Computed values

With r2SCAN+rVV10, we obtain for the (10-1) surface of Na2Bi4O7 (space group C2/c) a surface energy γ of 0.43 J/m².
Calculations on HfSe$_5$ (space group Cmcm, #63) with r²SCAN yield a hyperbolic window width ΔE of 0.00 eV, a C* of 9, a lightness index L* of 74, a CIE a* of 0.00, a b* color value (+ yellow, − blue) of 9 and a solar absorptance α$_s$ (flat surface) of 55 %.